Computed values

With DFT-PBEsol, we obtain for Pb₂Cd₂SnSe₅ [R3m, rhombohedral] (12% unlike-species pairs, R3m ordering) an energy relative to the R-3m order with 0% unlike pairs of -1.985 meV/atom.